Simulation summary

compound; symmetry; system; functional; result
YCuSe2; Pnma; -; DFT (r2SCAN); bulk modulus 62 GPa
Ho2ScOsB8; Pmc2_1; (140) face; DFT (r2SCAN); surface energy 2.27 J/m2
Na3Ge3TaSi2O14; P1; (-211) surface; DFT (r2SCAN); surface energy 1.03 J/m2
BiSbO3; Pna2_1; -; DFT (r2SCAN); "shear modulus 24 GPa; Young's modulus 55 GPa"